Calculated properties

compound  space group  case  method  remark  result
m-hafnia  -  Cu-Lu pair (Cu_i–Lu_Hf), charge +2, atom: O with 1 Cu at 1.82 Å, 2 Hf at 2.18 Å and 1 Lu at 2.30 Å, 1.8 Å from the defect  PBEsol ΔSCF on r2SCAN geometries  such values missed their lab check; less sure, as charge may have moved towards the hole  O 1s binding energy shift with respect to the corresponding site in the pristine bulk 1.05 eV; O 1s binding energy minus its site-averaged value in the defect-free lattice 0.81 eV
hexagonal lanthana  P-3m1  H-vacancy pair (H_i–V_O), charge +1, on the O site with 6 La at 2.73 Å, atom: O with 4 La at 2.31 to 2.45 Å, 5.1 Å from the defect  r2SCAN ΔSCF  such values missed their lab check; the H fills the vacancy  O 1s binding energy shift with respect to the corresponding site in the pristine bulk 0.20 eV; O 1s binding energy minus its site-averaged value in the defect-free lattice 0.33 eV; initial-state term of ΔE_B(O 1s) (defective minus perfect crystal, same site) 0.19 eV; ΔE_B(O 1s) due to final-state effects (vs. the same site in the pristine host) 0.01 eV
beta-Ga2O3  C2/m  Be on Ga's site next to S on O's site, charge +3, on the O site with 4 Ga at 1.87 to 2.07 Å and the Ga site with 6 O at 1.94 to 2.07 Å, atom: O with 1 S at 1.59 Å and 1 Ga at 1.92 Å, 1.6 Å from the defect  r2SCAN ΔSCF  such values missed their lab check  O 1s binding energy shift with respect to the corresponding site in the pristine bulk 2.94 eV; O 1s binding energy minus its site-averaged value in the defect-free lattice 2.72 eV; initial-state term of ΔE_B(O 1s) (defective minus perfect crystal, same site) 2.87 eV; ΔE_B(O 1s) due to final-state effects (vs. the same site in the pristine host) 0.07 eV
amorphous Ga-Zn oxide (Ga:Zn = 1:1)  -  O atom (neighbours Ga at 1.79 Å (which has 4 O), Ga at 1.84 Å (4 O), Zn at 2.00 Å (5 O); 3.18 Å from the defect) at an O vacancy holding one H (charge +1; as H on metal; the missing O was bonded to 2 Ga and 1 Zn; nearest metals Ga at 1.8 Å, Zn at 2.1 Å, Ga at 2.8 Å, Zn at 2.9 Å and Ga at 3.2 Å)  r2SCAN ΔSCF  not checked against measurements; a learned potential made the glass; without the cell's charged background, about 0.2 eV higher per unit of positive charge  core-electron binding energy shift ΔCEBE of O 1s from the O mean in the defect-free film 0.56 eV
ZrO2(-111) (monoclinic, clean surface)  -  O atom (bonded to Mo) of intact adsorbed MoOCl4, surface concentration Γ = 0.75 nm⁻²  r2SCAN ΔSCF on r2SCAN+rVV10 geometries  not checked against measurements; partly dissociated, with a bond stretched by over 18%  O 1s core-electron binding energy shift (ΔCEBE) relative to O bound to Mo in an isolated MoOCl4 molecule -2.52 eV; initial-state component of the O 1s binding energy shift with respect to O bound to Mo in gaseous MoOCl4 -1.18 eV; screening contribution to the O 1s binding energy shift with respect to O bound to Mo in gaseous MoOCl4 -1.34 eV
amorphous InGaZnO4  -  O atom (neighbours Zn at 2.03 Å (which has 4 O), Zn at 2.14 Å (4 O), In at 2.16 Å (5 O), In at 2.18 Å (6 O); 2.6 Å from the defect) at an O vacancy holding one H (charge -1; as H on metal; the missing O was bonded to 3 In and 1 Zn; nearest metals In at 2.1 Å, In at 2.1 Å, In at 2.4 Å, Zn at 2.4 Å and Zn at 3.0 Å)  LAK ΔSCF on r2SCAN geometries  not checked against measurements; a learned potential made the glass; it may ionize in a larger cell; metals trap two of the electrons, and in HSE06 such forms are almost never as stable as charge +1; without the cell's charged background, about 0.2 eV higher per unit of positive charge  core-electron binding energy shift ΔCEBE of O 1s from the O mean in the defect-free film -0.87 eV
clean (111) surface of rhodium  -  O atom (in CO; bonded to C; one of 2 alike) of the adsorbed product of the step Co(C5H5)(CO)* → Co(C5H5)* + CO* (earlier: CoCp(CO)2 dissociates at its bond to CO), surface concentration Γ = 1.01 nm⁻²  RPBE ΔSCF on r2SCAN+rVV10 geometries  not checked against measurements; may be in another magnetic state; the product may have lower forms  E_B(O 1s) plus adsorbate-free surface work function, minus E_B of O bonded to C in gaseous CoCp(CO)2 -3.48 eV
Ti3AlC(001)/monoclinic HfO2(001)/Ti3AlC(001)  -  O atom (bonded to 3 Hf at 2.01 to 2.12 Å; 2.6 Å from the defect's centre; 3.5 Å into the monoclinic HfO2(001) from the electrode's outer plane) at interstitial O (1.9 Å into the monoclinic HfO2(001) from the electrode's outer plane) in a stack  LAK ΔSCF on r2SCAN geometries  atoms' shifts narrowly missed their lab check; one small model of the interface; the stack's own moments are left out; the shift's zero is unsure by a few tenths of an eV  O 1s core-level shift relative to the mean binding energy 3 to 5.5 Å from the metal in defect-free monoclinic HfO2(001) -0.51 eV
non-crystalline In-Zn oxide of metal composition In:Zn = 1:5  -  O atom (neighbours Zn at 1.91 Å (which has 4 O), Zn at 1.94 Å (4 O), Zn at 2.00 Å (4 O), Zn at 2.01 Å (3 O); 2.55 Å from the defect) at interstitial H (charge -1; as H on metal; nearest metals Zn at 1.7 Å, Zn at 1.8 Å, Zn at 2.2 Å, Zn at 2.7 Å and Zn at 2.7 Å)  LAK ΔSCF on r2SCAN geometries  not checked against measurements; a learned potential made the glass; usually not the lowest form at this charge; without the cell's charged background, about 0.2 eV higher per unit of positive charge  core-electron binding energy shift ΔCEBE of O 1s from the O mean in the defect-free film 0.10 eV
O-covered Ir(111) (0.25 ML, fcc sites, 2×2)  -  O atom (bonded to C, and to 2 Ir of the surface) of intact adsorbed HCHO, surface concentration Γ = 0.98 nm⁻²  RPBE ΔSCF on r2SCAN+rVV10 geometries  not checked against measurements; at best metastable, as a reacted form is lower  O 1s binding energy shift relative to O bonded to C in gas-phase HCHO (work function of the adsorbate-free surface added) -3.41 eV
amorphous HfO2 on amorphous SiO2  -  O atom (bonded to 1 O at 1.45 Å and 2 Hf at 2.21 to 2.24 Å; 2.8 Å from the defect's centre; 3.0 Å into the amorphous HfO2 from the interface) at interstitial O (charge +2; 1.8 Å into the amorphous HfO2 from the interface) in a stack  r2SCAN ΔSCF on HSE06 geometries  atoms' shifts narrowly missed their lab check; one small model of the interface; includes a wider rearrangement of the stack; atoms move off their sites; a final state kept from drawing electrons into an empty level  O 1s binding energy shift relative to the average inside the defect-free amorphous HfO2 3.17 eV
amorphous In-Ga-Zn oxide (In:Ga:Zn = 3:1:1)  -  O atom (neighbours Zn at 2.12 Å (which has 4 O), In at 2.12 Å (4 O), In at 2.14 Å (4 O), In at 2.18 Å (6 O); 1.92 Å from the defect) at an O vacancy holding one H (charge +1; as H on metal; the missing O was bonded to 3 In and 1 Zn; nearest metals In at 2.1 Å, In at 2.2 Å, Zn at 2.2 Å, In at 2.4 Å and Ga at 2.9 Å)  r2SCAN ΔSCF  not checked against measurements; a learned potential made the glass; without the cell's charged background, about 0.2 eV higher per unit of positive charge  core-electron binding energy shift ΔCEBE of O 1s from the O mean in the defect-free film -0.05 eV